Calculated properties

Calculations on orthorhombic Br3CsPb (+1.6% [001] uniaxial strain) with vdW-DF3-opt2 yield a calculated direct band gap of 2.873 eV.